Calculated properties

| Crystal | Symmetry | Theory | Result |
|---|---|---|---|
| Na2Ca2I3Br3 | R32 | r²SCAN | atomic volume 36 Å3/atom |
| rhombohedral BiAl(BO3)2 | R-3 | HSE06 | atomic volume 10 Å3/atom |
| trigonal K2PdC2 | P-3m1 | r²SCAN | mass per unit volume 2.91 g/cm^3; E_coh 4.27 eV atom⁻¹ |
| cubic Pd2ZnAl | Fm-3m | r²SCAN | calculated band-gap energy 0.0 eV |